A gain peak (mostly the bend of OH bonded to Al and Si) in the infrared difference spectrum (after less before, reacting groups only, field normal to the surface, 20 cm-1 line width) of the step O-SiMe3* + AlMe3 → O-AlMe2* + SiMe4 (earlier: SiMe3(NMe2) binds at O-H and loses NMe2 as HNMe2) on alpha-cristobalite SiO₂ (101) surface carrying 4.9 × 10¹⁴ single silanols/cm² (1.6 nm² cell) was studied in r2SCAN+rVV10 (remark: not checked against measurements; the product may have lower forms), where its IR intensity increase ΔI per cell, as one line of the same peak height equals 120 km/mol.